Calculated properties

MgMnC2O6 (R-3)
functional: PBE+U
V/N: 10 A^3/atom

Hf1 N4 Si2 (Cc, No. 9), -2.4% uniaxial deformation along [100]
functional: PET-OMAD-S (machine-learned potential)
V/N: 10 A^3/atom

YGdO3 (P3m1), -1% uniaxial strain along [1-100]
functional: DFT-PBEsol
V/N: 14 A^3/atom

Mg6 S7 Zn1 (R-3m, No. 166)
functional: DFT-PBE
V/N: 18 A^3/atom